| Compound | Symmetry | System | Method | Remark | Result |
|---|---|---|---|---|---|
| Ti substituting for Al at the Σ3 (112)[1-10] symmetric tilt grain boundary in L12 Al3Sc | - | substituting on the most compressed Al site, one solute atom per 1.64 nm² | DFT (r2SCAN) | not checked against measurements | segregation energy from a substitutional site in bulk Al3Sc (negative if bound) -0.13 eV |
| Si0.5Ge0.5(001) slab with 2×1 reconstruction and H passivation of the remaining surface sites | - | band of the antisymmetric deformation of SiH3 bonded to Si (4 modes per cell) at the reacting site after the step Si2H6(g) → SiH3* + SiH3* (at the two atoms of one dimer (bare Si and bare Si)), simulation cell of 2.5 nm² | r2SCAN+rVV10 | the product may have lower forms | harmonic wavenumber of the band's lowest mode 933 cm-1; harmonic wavenumber of the band's highest mode 938 cm-1 |
| ionizing electron–InH2(OH) collision producing InH2 + OH⁺ + 2e in the gas phase | - | - | ωB97M-V//ωB97X-D3(BJ) | not checked against measurements | thermochemical threshold energy at 0 K 16.90 eV |
| AlCl3 on a fluorinated monoclinic ZrO2(001) slab with 7.5 F in bridging sites per nm² | - | molecular adsorption, coverage 0.93 nm⁻² | rev-vdW-DF2//r2SCAN+rVV10 | not checked against measurements | adsorption energy (against half a free Al2Cl6 molecule) -1.31 eV |
| Mo(110) (clean surface) | - | C atom (bonded to H, 2 C and Ru, and to Mo of the surface; C-C 1.52 to 1.53 Å, C-Ru 2.12 Å, C-surface Mo 2.29 Å; one of 2 alike) of intact adsorbed (benzene)(1,3-cyclohexadiene)ruthenium, adsorption density 0.89 nm⁻² | r2SCAN ΔSCF on r2SCAN+rVV10 geometries | its lab check passed, but had no case like this; partly dissociated, with a bond stretched by over 18% | core-level C 1s binding energy (from the Fermi level, calibrated to one measured line) 284.21 eV |
| Zr2Ga | I4/mcm | r2SCAN-relaxed structure | r2SCAN + SOC + Boltzmann transport with a constant mean free path | not checked against measurements | transverse orbital magnetoresistance Δρ/ρ (averaged over three axes, with field times mean free path at 100 T nm) 3.1 %; transverse orbital magnetoresistance Δρ/ρ (averaged over three axes, with field times mean free path at 1000 T nm) 59 %; longitudinal orbital magnetoresistance Δρ/ρ (averaged over three axes, with field times mean free path at 100 T nm) 1.4 %; longitudinal orbital magnetoresistance Δρ/ρ (averaged over three axes, with field times mean free path at 1000 T nm) 22 % |
| amorphous oxide with a metal composition of In:Ga:Zn = 3:1:2 | - | In atom (bonded to 5 O and 1 H; to 5 O without the defect; 1.81 Å from the defect) at interstitial H (charge -1; as H on metal; nearest metals Zn at 1.8 Å, In at 1.8 Å, Ga at 2.3 Å, Zn at 2.6 Å and In at 3.5 Å) | HSE06 on r2SCAN geometries | such values missed their lab check, which had only other elements; a learned potential made the glass; usually not the lowest form at this charge | quadrupole coupling C_Q of ¹¹⁵In -356 MHz |
| co-substituted antipolar Pbca-ZrO2 with Ta at a cation fraction of 12.5% and N at an anion fraction of 6.25% | - | cell and ions relaxed to zero stress, single Zr28Ta4O60N4 SQS cell | HSE06 on r2SCAN+rVV10 geometries | not checked against measurements | energy relative to the polar Pca21 phase -1.7 meV per formula unit |
| amorphous SiO2 with 4.1×10¹⁴ OH/cm² | - | reaction C5H9O2* + H2O → tBuCOOH + OH* at a full inhibitor layer of pivalic acid (bound by tBuCOOH + OH* → C5H9O2* + H2O; 2.8 per nm²), supercell area of 1.45 nm² | r2SCAN+rVV10 | one patch of a glass that a learned potential made; the slab has a lower form | H-O distance at the transition state (a bond that the reaction forms) 1.26 Å; O-Si distance at the transition state (a bond that the reaction forms) 1.81 Å; O-H distance at the transition state (a bond that the reaction breaks) 1.14 Å; O-Si distance at the transition state (a bond that the reaction breaks) 3.26 Å; lower bound on the transition state's imaginary frequency 186 cm-1; zero-point correction to the transition-state energy (relative to the separated reactants) 0.04 eV |
| bond scission in adsorbed C2H2 to give 2 CH* on the Al/Ir-terminated surface of IrAl(110) | - | - | harmonic transition-state theory on rev-vdW-DF2 | this method missed its lab check on barriers | log10 of the forward rate constant in s⁻¹ (200 °C) -7.2; log10 of the forward rate constant in s⁻¹ (300 °C) -3.6; log10 of the forward rate constant in s⁻¹ (400 °C) -1.1; log10 of the backward rate constant in s⁻¹ (300 °C, per site at unit coverages) 4.8; log10 of the reaction probability per collision from the gas (300 °C) 0.0 |
| reaction Ru(tmm)(CO)3* → Ru(CH2C(CH)CH2)(CO)3* + H* on Ru(0001) precovered with 3.1 tmm per nm² | - | 1.59 nm² cell, tmm: trimethylenemethane | optB88-vdW//rev-vdW-DF2 | the same calculation in rev-vdW-DF2 missed its lab check on clean surfaces' barriers; it binds differently on the clean surface | energy of the transition state less that on the clean surface, both relative to the gas 3.57 eV |
| propane adsorbed on bare Cu(111) | - | molecular adsorption, coverage 1.14 nm⁻² | r2SCAN+rVV10 | - | deformation energy of the surface 0.00 eV; deformation energy of the adsorbate 0.01 eV; interaction energy of the deformed adsorbate and surface -0.41 eV; nonlocal dispersion term of the adsorption energy -0.27 eV |
| F-loss channel forming AsOF⁻ in DEA to gaseous AsOF2 | - | - | r2SCAN-D4//ωB97X-D3(BJ) | not checked against measurements | thermochemical threshold energy at 0 K 1.29 eV |
| Hacac adsorbed on Ir(211) | - | Hacac: acetylacetone (enol) | rev-vdW-DF2 | - | zero-point energy change on adsorption 0.02 eV; net Bader charge on the adsorbate -0.22 e; work function change on adsorption (one adsorbate per 1.09 nm²) -0.67 eV; highest harmonic wavenumber of the adsorbate 3119 cm-1 |
| shorted metal-ferroelectric-metal structure of Pca2_1 Hf0.5Zr0.5O2(001) with Ti-terminated TiN(111) as top and bottom electrodes | - | 8 cation planes thick, ordered alloy, rock-salt TiN strained to fit the film, abrupt single-domain model, polarization counted from cubic fluorite, polarized from bottom to top, with one O vacancy between cation planes 4 and 5 from the bottom, on a site that is threefold in the bulk, one per 79 Å², neutral cell | r2SCAN+rVV10 | not checked against measurements; the film became distorted at an interface | distance from the emptied site to the nearest Zr (after relaxation) 2.16 Å; distance from the emptied site to the nearest O (after relaxation) 2.46 Å; distance from the emptied site to the nearest Hf (after relaxation) 2.03 Å |
| non-crystalline Ga2O3 | - | O atom (neighbours Ga at 1.82 Å (which has 4 O), Ga at 1.88 Å (4 O), Ga at 1.98 Å (5 O); 2.35 Å from the defect) at interstitial H (charge 0; as unbonded H; nearest metals Ga at 2.4 Å, Ga at 2.7 Å, Ga at 2.8 Å, Ga at 2.9 Å and Ga at 3.0 Å) | LAK on r2SCAN geometries | a learned potential made the glass; this form is never the stable one in HSE06 | isotropic ¹⁷O hyperfine coupling -44.9 MHz; principal ¹⁷O hyperfine value (smallest in size) -34.7 MHz; principal ¹⁷O hyperfine value (middle in size) -35.4 MHz; principal ¹⁷O hyperfine value (largest in size) -64.6 MHz |